Computed values

MgAl2Se4 (space group I-42m), Cl substituting for Se, 1 in 20 / HSE06 (remark: doubtful: this method may have relaxed the cell to another structure than the given one) / substitutional energy: 1.41 eV